{"compound": "TaSiC₂", "space_group": "P3m1, #156", "method": "PET-OMAD-S (machine-learned potential)", "average volume per atom [Å^3/atom]": 12}
{"compound": "LaB5C", "space_group": "P4mm", "system": "Si substituting for C, 1 in 4", "method": "SevenNet-l3i5 (machine-learned potential)", "substitution energy [eV]": 0.8}
{"compound": "YSc2InN4", "space_group": "I-4m2", "system": "Zr substituting for Sc (site 1 of 2), 1 in 8", "method": "PW91", "remark": "doubtful: it includes the strain energy of another functional's geometry", "substitution energy [eV]": 0.4}
{"compound": "Cd₂AsPSe₆", "space_group": "R3, #146", "system": "2D sheet, 1 layer", "method": "DFT-LDA", "calculated E_g^dir [eV]": 0.980}